First-principles data

Within PBEsol, the band of the Si-O stretch of OH bonded to Hf and Si (one mode per cell) at the reacting site after the step O-HfCl3* + H2Se → O-HfCl2(SeH)* + HCl (earlier: HfCl4 binds at O-H and loses Cl as HCl) on α-cristobalite SiO2(101) surface with 4.9 single silanol groups per nm² (in-plane cell area of 1.6 nm²) (remark: not checked against measurements; the product may have lower forms; rough, from few k-points) is found to have an in-plane IR intensity per cell (x + y) of 250 km/mol.